Computed values

PBE0 gives TiNa2TeO6 (R3, #146) a calculated Eg of 5.2 eV.
HSE gives a (001) surface slab of CmAs (about 12 Å thick, with Y for the outermost Cm) a calculated Eg of 0.0 eV.
GAM gives a Li atom occupying an Ag lattice site in CaAu10Ag2 intermetallic (P-1, #2) (1 in 4) (remark: doubtful: it includes the strain energy of another functional's geometry) a substitution energy E_sub of -0.5 eV.
r²SCAN+SOC gives the (001) surface of LaIrIn4 intermetallic (Pmma, #51) (14.9 Å film) an electron work function of 3.3 eV.
HSE06+D3(BJ) predicts that a free-standing 2D crystal of Mo2WSe4Te2 (Cm, #8) (1 layer) has a calculated lowest direct bandgap of 1.786 eV.
HSE gives a Mo atom occupying a Nb lattice site (site 2 of 2) in MgGeNb2O8 (Cm, #8) (1 in 8) a calculated gap between the highest occupied and lowest unoccupied levels of 2.645 eV, a total spin moment per cell of 1 Bohr magnetons and a max. atomic spin moment ms of 0.492 Bohr magnetons.
r²SCAN-L gives a neutral Cu-on-Te antisite in Sc6CuTe2 (P-62m) (27-atom cell) an electronic DOS in a window of about ±0.4 eV centered on the Fermi energy of 1.233 states/eV per atom.
r²SCAN gives Sn substituting for Ni (4-fold site) in CuNi5Se8 (F-43m) (20% Sn) a unit-cell edge length a of 10.34 Å, an average distance from the impurity site to the 4 nearest atoms of 2.580 Å and a relative change in volume per atom of 11.03 %.